Computed values

At the r2SCAN level, orthorhombic Ge1 Mg2 Si1 Sr2 (space group #26) shows a volume of 25.5 Å³/atom. According to HSE06, trigonal Br6 Sb1 Sn1 Tl1 (space group #149) has a lattice constant a of 7.485 Å, a lattice constant c of 7.303 Å, a density of 4.331 g/cm³, a mean distance to the nearest neighbour of 2.897 Å, a shortest distance from Sb to its first shell of neighbours of 2.813 Å and a longest distance from Sb to its first shell of neighbours of 2.813 Å.